Computed values

At the r²SCAN+rVV10 level, the (01-15) surface of ZnSnP₂ (zinc tin diphosphide) (R3m, rhombohedral) shows a surface energy γ of 0.9 J/m2.

According to r²SCAN, Mg4VO5 (R-3m) has a volume per atom of 9 Å3/atom.

At the learned potential, on a structure that it relaxed and DFT didn't level, the (001) surface of Cu3Hg4Ga (P4/mmm) (slab: large) shows an E_ads(O) from an ML potential on its own relaxed geometry without DFT relaxation of 1.95 eV, an OOH adsorption energy E_ads by machine-learned force field (MLFF-optimised geometry, not re-optimised with DFT) of 4.23 eV and an O adsorption energy minus OOH adsorption energy from a machine-learned potential (geometry optimised with that potential, not DFT) of -2.29 eV.

According to r²SCAN, alpha-thorium disilicide(001) surface (remark: on (001), C next to Th, H to Si and Th) has a ΔE‡_diss from CH₄(g) (r²SCAN) of 1.66 eV, an activation barrier Ea for CH₄(ads) dissociation calculated with the r2SCAN functional of 1.73 eV, a r²SCAN transition state energy for dissociative chemisorption of CH₄ of 1.66 eV and an E_ads(dissociated CH₄, adjacent fragments, r2SCAN) of 1.45 eV.

At the r²SCAN+rVV10 level, Bi₂CdZnO₄BrCl (Pm, monoclinic) shows a bulk modulus of 51 GPa.

According to r²SCAN+U, NiAlBO₄(111) surface (Pnma, orthorhombic) has a surface energy γ of 1.7 J/m2.

According to r²SCAN+rVV10, Ba₂RuH₆(111) surface (Fm-3m, cubic) has a surface energy γ of 0.6 J/m2.

At the r²SCAN level, Co₃Ni₂ (P4₁32, cubic) shows a bulk modulus of 208 GPa.

According to DD-r²SCANH with spin-orbit coupling, BaGa₂Te₄ (Cccm, orthorhombic) has an energy by which the lowest direct gap exceeds the band gap with the DD-r2SCANH functional of 0.29 eV.

According to HSE06, LiScZrSn2Ta2O13 (P21) has a volume per atom of 12 Å3/atom.

At the r²SCAN level, Zr₂Si₃Te (Cmcm, orthorhombic) shows a modulus of elasticity in shear of 44 GPa and a tensile modulus of 105 GPa.

According to r²SCAN+rVV10, Sc₂Se₃ (scandium sesquiselenide) (Ia-3, cubic) has a formation energy per atom of -1.9 eV atom⁻¹.

At the HSE06 level, LiSc₂Ti₂N₅ (P4₁, tetragonal) shows a formation energy per atom of -1.7 eV atom⁻¹.

According to DD-r²SCANH with spin-orbit coupling, Sc₃SbS₆ (P-3, trigonal) has an energy by which the lowest direct gap exceeds the band gap with the DD-r2SCANH functional of 0.37 eV.

At the r²SCAN level, CsHf₂N₃ (Cmc2₁, orthorhombic) shows a volume per atom of 18 Å3/atom.

According to HSE06, Tl₂ReTc₃O₁₆ (I-4, tetragonal) has a bandgap calculated with spin–orbit coupling (SOC) of 1.00 eV.

According to a search for surface states (r²SCAN+rVV10), Sr3BiN (Pm-3m) (remark: may differ on a face or cut of like energy; a narrow gap among heavy atoms, without spin-orbit coupling) has a calculated intrusion of empty surface bands into the bulk gap of 0.36 eV, a calculated in-gap extent of occupied surface states above the bulk VBM of 0.00 eV and a calculated combined extension of occupied and unoccupied surface states into the gap of 0.36 eV.

According to r²SCAN, Hf₄Zr₂SiN₈ (I4/mmm, tetragonal) has a modulus of elasticity in shear of 173 GPa and a tensile modulus of 423 GPa.

At the r²SCAN+rVV10 level, Hf₂(CN₂)N₂ (P-3m1, trigonal) shows a formation energy per atom of -1.4 eV atom⁻¹.

At the r²SCAN level, TlHf₂₁Sb₁₃N₁₅ (R3, rhombohedral) shows a ρ_calc of 9.63 g/cm^3, a decomposition energy (negative if stable) of 161 meV/atom, an E_coh of 5.97 eV atom⁻¹ and a density of states at the Fermi level of 0.28 per eV per atom.

At the r²SCAN+rVV10 level, patrónite (vanadium tetrasulphide) shows a magnetization M of 0.0 μB/atom.

At the r²SCAN+rVV10 level, Li₂MgB₄C₄(100) surface (P2/c, monoclinic) shows a semilocal IP of 2.05 eV and an electron affinity (semilocal DFT) of 0.77 eV.

At the r²SCAN level, Ti₃NbN₄ (Pm-3m, cubic) shows a magnetization M of 0.0 μB/atom.

According to r²SCAN, RbGa₃O₅ (R-3c, rhombohedral) has a magnetization M of 0.0 μB/atom.